Calculated properties

At the RPA@r2SCAN level, NbMo5Pt2 (P-4m2) shows an enthalpy of mixing ΔH_mix from the Pm-3n end members Mo3Pt and Nb3Pt of -4.738 meV atom⁻¹.